DFT results

RPBE on rescaled r²SCAN geometries predicts that a freestanding 1.17 nm thick membrane with (010) surface orientation, made of orthorhombic NiSi [Pnma, orthorhombic] (7 atomic layers thick, top surface covered by an ordered oxygen overlayer at 3.5 atoms nm⁻², T = 300 K, current ∥ [100]) (remark: not checked against measurements) has a conductance per unit width in the ballistic limit (Fermi energy shifted by -0.2 eV) of 5.80 G₀/nm, a conductance per unit width in the ballistic limit (Fermi energy shifted by -0.1 eV) of 6.69 G₀/nm, a conductance per unit width in the ballistic limit (Fermi energy shifted by +0.1 eV) of 7.47 G₀/nm and a conductance per unit width in the ballistic limit (Fermi energy shifted by +0.2 eV) of 7.72 G₀/nm. RPBE on rescaled r²SCAN geometries predicts that a freestanding 0.75 nm thick membrane with (110) surface orientation, made of cubic TiN [Fm-3m, cubic] (5 atomic layers thick, [001] transport direction, T = 300 K) (remark: not checked against measurements) has a conductance per unit width in the ballistic limit (Fermi energy shifted by -0.2 eV) of 8.40 G₀/nm, a conductance per unit width in the ballistic limit (Fermi energy shifted by -0.1 eV) of 7.94 G₀/nm, a conductance per unit width in the ballistic limit (Fermi energy shifted by +0.1 eV) of 8.81 G₀/nm and a conductance per unit width in the ballistic limit (Fermi energy shifted by +0.2 eV) of 10.6 G₀/nm. PBEsol on rescaled r²SCAN geometries predicts that a free-standing 0.7 nm thick (10-10) film of Ru [P63/mmc] (6 atomic layers, both faces Ru-terminated and cut 0.78 Å above the next layer, with 8.7 H atoms/nm² adsorbed in an ordered layer on the top face, 300 K, current along [0001]) (remark: not checked against measurements; functionals differ widely on its moments) has a conductance per unit width in the ballistic limit (Fermi energy shifted by -0.2 eV) of 10.5 G₀/nm, a conductance per unit width in the ballistic limit (Fermi energy shifted by -0.1 eV) of 10.2 G₀/nm, a conductance per unit width in the ballistic limit (Fermi energy shifted by +0.1 eV) of 9.82 G₀/nm and a conductance per unit width in the ballistic limit (Fermi energy shifted by +0.2 eV) of 10.6 G₀/nm. PBEsol + non-self-consistent spin-orbit coupling on rescaled r²SCAN geometries gives a freestanding 0.41 nm thick membrane with (100) surface orientation, made of cubic Ag [Fm-3m, cubic] (2 atomic layers thick, [001] transport direction, T = 300 K) (remark: not checked against measurements) a G_ball/W of 5.40 G₀/nm, an area-specific ballistic conductance G_bal/A of 1.03 ×10¹⁵ S/m², a Sharvin conductance per unit area relative to the bulk value of 1.19 and a conductivity ratio σ/σ_bulk assuming equal, constant relaxation times of 1.10. DFT-PBEsol gives a freestanding 1 nm thick membrane with (111) surface orientation, made of cubic Co [Fm-3m, cubic] (5 atomic layers thick, [10-1] transport direction, T = 300 K) (remark: not checked against measurements; a lower magnetic state may have been missed) a conductance per unit width in the ballistic limit (Fermi energy shifted by -0.2 eV) of 15.3 G₀/nm, a conductance per unit width in the ballistic limit (Fermi energy shifted by -0.1 eV) of 15.6 G₀/nm, a conductance per unit width in the ballistic limit (Fermi energy shifted by +0.1 eV) of 17.6 G₀/nm and a conductance per unit width in the ballistic limit (Fermi energy shifted by +0.2 eV) of 17.3 G₀/nm. RPBE on rescaled r²SCAN geometries gives a freestanding 0.71 nm thick membrane with (100) surface orientation, made of cubic CoSi2 [Fm-3m, cubic] (5 atomic planes, Si termination on each side, ordered H adsorption on the top surface at 7.1 atoms nm⁻², [011] transport at 300 K) (remark: not checked against measurements) a conductance per unit width in the ballistic limit (Fermi energy shifted by -0.2 eV) of 7.06 G₀/nm, a conductance per unit width in the ballistic limit (Fermi energy shifted by -0.1 eV) of 6.72 G₀/nm, a conductance per unit width in the ballistic limit (Fermi energy shifted by +0.1 eV) of 7.37 G₀/nm and a conductance per unit width in the ballistic limit (Fermi energy shifted by +0.2 eV) of 8.12 G₀/nm. PBEsol on rescaled r²SCAN geometries gives a free-standing 0.63 nm thick (100) film of Mo [Im-3m] (4 atomic layers, with 10.1 Cl atoms/nm² adsorbed in an ordered layer on the top face, 300 K, current along [001]) (remark: not checked against measurements; the adsorbed atoms are so close that they probably repel and overlap) a G_ball/W of 4.92 G₀/nm, an area-specific ballistic conductance G_bal/A of 0.609 ×10¹⁵ S/m², a Sharvin conductance per unit area relative to the bulk value of 0.464 and a conductivity ratio σ/σ_bulk assuming equal, constant relaxation times of 0.265. RPBE on rescaled r²SCAN geometries gives a free-standing 0.72 nm thick (0001) film of TaN [P-6m2] (5 atomic layers, both faces Ta-terminated, with 6.7 Cl atoms/nm² adsorbed in an ordered layer on the top face, 300 K, current along [1-100]) (remark: not checked against measurements; a slightly lower magnetic state may exist; the adsorbed atoms are so close that they probably repel and overlap) a conductance per unit width in the ballistic limit (Fermi energy shifted by -0.2 eV) of 6.62 G₀/nm, a conductance per unit width in the ballistic limit (Fermi energy shifted by -0.1 eV) of 5.72 G₀/nm, a conductance per unit width in the ballistic limit (Fermi energy shifted by +0.1 eV) of 3.46 G₀/nm and a conductance per unit width in the ballistic limit (Fermi energy shifted by +0.2 eV) of 2.62 G₀/nm. PBEsol on rescaled r²SCAN geometries gives a free-standing 2.95 nm thick (110) film of RuAl [Pm-3m] (14 atomic layers, with 7.9 O atoms/nm² adsorbed in an ordered layer on the top face, 300 K, current along [001]) (remark: not checked against measurements; functionals differ widely on its moments) a G_ball/W of 44.6 G₀/nm, an area-specific ballistic conductance G_bal/A of 1.17 ×10¹⁵ S/m², a Sharvin conductance per unit area relative to the bulk value of 0.917, a conductivity ratio σ/σ_bulk assuming equal, constant relaxation times of 0.725 and a ballistic conductance normalized to the clean-film value in the same crystallographic direction of 0.978. DFT (r2SCAN) gives a freestanding 1.82 nm thick membrane with (110) surface orientation, made of tetragonal WSi2 [I4/mmm, tetragonal] (8 atomic layers thick, [1-1-1] transport direction, T = 300 K) (remark: not checked against measurements) a conductance per unit width in the ballistic limit (Fermi energy shifted by -0.2 eV) of 9.10 G₀/nm, a conductance per unit width in the ballistic limit (Fermi energy shifted by -0.1 eV) of 7.67 G₀/nm, a conductance per unit width in the ballistic limit (Fermi energy shifted by +0.1 eV) of 7.15 G₀/nm and a conductance per unit width in the ballistic limit (Fermi energy shifted by +0.2 eV) of 6.16 G₀/nm. DFT (r2SCAN) predicts that a freestanding 2.99 nm thick membrane with (111) surface orientation, made of cubic Al [Fm-3m, cubic] (13 atomic layers thick, [1-21] transport direction, T = 300 K) (remark: not checked against measurements) has a G_ball/W of 44.3 G₀/nm, an area-specific ballistic conductance G_bal/A of 1.15 ×10¹⁵ S/m², a Sharvin conductance per unit area relative to the bulk value of 0.805 and a conductivity ratio σ/σ_bulk assuming equal, constant relaxation times of 0.677. PBEsol on rescaled r²SCAN geometries predicts that a freestanding 0.72 nm thick membrane with (100) surface orientation, made of cubic Cu [Fm-3m, cubic] (4 atomic layers thick, top surface covered by an ordered chlorine overlayer at 7.8 atoms nm⁻², T = 300 K, current ∥ [001]) (remark: not checked against measurements) has a G_ball/W of 7.00 G₀/nm, an area-specific ballistic conductance G_bal/A of 0.761 ×10¹⁵ S/m², a Sharvin conductance per unit area relative to the bulk value of 0.681, a conductivity ratio σ/σ_bulk assuming equal, constant relaxation times of 0.459 and a ballistic conductance normalized to the clean-film value in the same crystallographic direction of 0.674.